CdP in Pbca, No. 61, temperature: 300 | Boltzmann equation in r2SCAN+rVV10 | average κL at 300 K (BTE, r2SCAN): 2.29 W m⁻¹ K⁻¹ | smallest principal value of the lattice thermal conductivity tensor at 300 K from the Boltzmann transport equation with r²SCAN: 2.01 W m⁻¹ K⁻¹ | max/min LTC anisotropy at 300 K (DFT-r2SCAN + BTE): 1.27 | mean relative phonon linewidth at 300 K (BTE, r2SCAN): 1.78 % | off-diagonal share of the lattice thermal conductivity at 300 K from r2SCAN Boltzmann transport: 4.91 %